DFT results

At the r2SCAN level, flat, uncovered fcc-Ir(331) surface without adsorbates (primitive surface cell) shows an outermost interlayer spacing change (+ expansion, − contraction) of -9.8 %.
At the r2SCAN level, hcp Ru(0001) with a flat, clean surface (primitive surface cell) shows an outermost interlayer spacing change (+ expansion, − contraction) of -4.2 %.